DFT results

Compound, Space group, System, Method, Remark, Result
orthorhombic CrHf2N3, Immm, -, SOGGA11, -, N(E) within ~0.4 eV of E_F 0.365 states/eV per atom; spin polarization around the Fermi energy -21.12 %; largest on-site spin moment 2.054 Bohr magnetons
rhombohedral ZnPd2CoSc4, R-3m, "neutral cobalt vacancy, 32-atom host supercell, chemical potentials taken from the elemental phases", r2SCAN+rVV10, -, ΔE_f 0.79 eV
NiCo2Te4, I41/amd, "neutral Co-on-Ni antisite, 28-atom cell", HSE06, -, N(E) within ~0.4 eV of E_F 0.366 states/eV per atom
trigonal ordered LiNbSe1.5S0.5, P3m1, -, MACE-MPA-0 (machine-learned potential), without LO-TO splitting, highest-frequency Γ mode without LO–TO splitting 319 1/cm
tetragonal AlAgZr2, P4/mmm, -, rMS-RPBEl, -, N(E) within ~0.4 eV of E_F 0.763 states/eV per atom
orthorhombic Cd8PbSnSe2Te8, Cmmm, -, BLYP, -, N(E) within ~0.4 eV of E_F 0.321 states/eV per atom
cubic SnAuAg, F-43m, "neutral antisite gold on the tin sublattice, supercell of 24 atoms", HSE06, -, N(E) within ~0.4 eV of E_F 0.329 states/eV per atom
MgMo2Si2, P4/mbm, "neutral Mg-on-Mo antisite, 30-atom cell, from the pure elements", r2SCAN-L, doubtful: it includes the strain energy of another functional's geometry, ΔE_f 1.99 eV
tetragonal Ga2CuHf2(100) slab, P4/mbm, film thickness 12.7 Å, HSE06, doubtful: it includes the strain energy of another functional's geometry, γ_surf 2.00 J m-2
orthorhombic CrThS3, Pnma, -, PBEsol, not the ground state, magnetic moment 0.47 Bohr magnetons per atom
ZrV3N4, Pm-3m, -, LDA, doubtful: it includes the strain energy of another functional's geometry, E_f -1.68 eV atom⁻¹
cubic HgCs2F6, Fm-3m, -, PBEsol, -, lattice parameter a 9.075 angstrom
La2YScO6, P21/c, -, TASK, -, calculated energy band gap 5.49 eV
tetragonal CuCoMo2Nb2Ti2, P-4m2, -, AM05, doubtful: it includes the strain energy of another functional's geometry, "energy of mixing ΔE_mix (reference states: TiNbMoCo and TiNbMoCu, both in space group F-43m) 13.69 meV/atom"
WNi3Pt3Cu5, Cm, -, r²SCAN, -, "energy of mixing ΔE_mix (reference states: WPt6Cu5 and WNi6Cu5, both in space group Cmmm) -1.937 meV/atom"
tetragonal Mg3Ge2, P4_32_12, -, LDA, -, N(E) within ~0.4 eV of E_F 0.328 states/eV per atom
tetragonal AuPt3Sr2Ge4, P-4m2, "neutral platinum vacancy (5-fold site), 30-atom host supercell, chemical potentials taken from the elemental phases", PET-OMAD-S (machine-learned potential), -, ΔE_f 2.16 eV
Sr3Cu4Al2, C2/m, "(110) surface, 16.0 Å film", r²SCAN, -, N(E) within ~0.2 eV of E_F 0.602 states/eV per atom
triclinic MnSb2S4, P-1, "nitrogen atom occupying a sulfur lattice site (site 2 of 4), on 1 of 16 sublattice sites", r2SCAN+rVV10, not the ground state, "⟨d_NN⟩ (dopant site, 3-fold coordination) 2.057 angstrom"
tetragonal ordered Ta0.1Nb0.9(110) slab, P4/mmm, film thickness 9.2 Å, MACE-MPA-0 (machine-learned potential), -, γ_surf 2.05 J m-2
monoclinic SnCdO2, Pm, "neutral cadmium vacancy (site 3 of 3), 24-atom host supercell, chemical potentials taken from the elemental phases", rev-vdW-DF2, -, ΔE_f 1.14 eV
monoclinic Ni3FeP2, C2/c, -, PBEsol, doubtful: it relaxed to a cell whose proportions differ from the given one's by over 8%, B_0 215 GPa
orthorhombic AlHf3N, Cmcm, "boron atom occupying a nitrogen lattice site, on 1 of 6 sublattice sites", r2SCAN+SOC, doubtful: it includes the strain energy of another functional's geometry, substitution energy E_sub 2.76 eV
trigonal Co8WNbTa2, P3m1, "neutral tantalum vacancy (next to 12 Co, 3 Ta and 1 W), 36-atom host supercell, chemical potentials taken from the elemental phases", HSE06, doubtful: it includes the strain energy of another functional's geometry, ΔE_f 2.01 eV
rhombohedral Co4Ti3Mg, R-3m, "ruthenium atom occupying a cobalt lattice site (next to 6 Co, 1 Mg and 7 Ti), on 1 of 16 sublattice sites", r²SCAN, doubtful, "lattice parameter a 4.220 angstrom; lattice parameter c 20.70 angstrom; ⟨d_NN⟩ (dopant site, 14-fold coordination) 2.760 angstrom; volume change per atom 0.641 %"
trigonal MnNaCs2H6, P-3m1, "neutral cesium interstitial, 60-atom host supercell, chemical potentials taken from the elemental phases", r²SCAN, -, ΔE_f 1.68 eV
trigonal NiBa3Ge2O8, P-3m1, -, PBEsol, -, largest on-site spin moment 1.599 Bohr magnetons
trigonal LiRbGeF6(11-20) slab, P312, film thickness 5.2 Å, r²SCAN, -, valence band maximum below the vacuum level 9.47 eV
rhombohedral OsBaF6, R-3m, -, r²SCAN, doubtful, harmonic mean of the directional hole effective masses 8.008 m0
trigonal ordered Ga0.75Al0.25As0.125Sb0.875, P3m1, "neutral gallium vacancy (site 5 of 6), 48-atom host supercell, chemical potentials taken from the elemental phases", r2SCAN+D3(BJ)-ATM, doubtful: it includes the strain energy of another functional's geometry, ΔE_f 2.76 eV
cubic SrBa2SeO6(110) slab, Fm-3m, film thickness 8.8 Å, mBEEF, -, valence band maximum below the vacuum level 5.06 eV
cubic AlRhIrMg(110) slab, F-43m, film thickness 8.5 Å, vdW-DF2, doubtful, N(E) within ~0.2 eV of E_F 0.662 states/eV per atom